compound, system, functional, remark, core-level Co 2p3/2 binding-energy shift (relative to the substrate's own line) [eV]
clean (0001) surface of cobalt, "surface Co atom (bonded to 9 Co, and to N of the adsorbate; 0.2 Å above the adsorbate-free surface's top heavy atom; one of 3 alike) beside adsorbed atomic N, areal coverage of 1.19 per square nanometer", RPBE ΔSCF on r2SCAN+rVV10 geometries, about the mean of a spin-split line, 0.04